Computed values

1. Mo in place of one Si atom 2.1 Å below the Ru/Si-terminated CsCl-type RuSi(110) surface: rev-vdW-DF2 (remark: this method missed its lab check on pure metals) substitutional formation energy E_form (Mo supplied by solid molybdenum, Si removed to solid silicon) 1.56 eV, impurity segregation energy, E(this site) − E(same site type 4.2 Å deep) -0.57 eV